1. Fr2IBr5 in R-3m, temperature: 300: PET-MAD, anharmonic (SCPH), static frequency at 300 K, on a structure that the potential relaxed and DFT didn't static frequency of the lowest optical mode at Γ at 300 K by SCPH in a learned potential 18 cm⁻¹